Calculated properties

P4mm PbTiO3(210) on P4/nmm BiOF(001); r2SCAN+rVV10 with HSE06 band edges; valence offset (film less substrate): 2.04 eV; conduction offset (film less substrate): 0.693 eV
Pnma yttrium orthoferrite (100) covered by Im$\bar{3}$m lithium(110); r2SCAN+rVV10; shortest distance across: 1.77 Å; interface dipole: -0.795 eV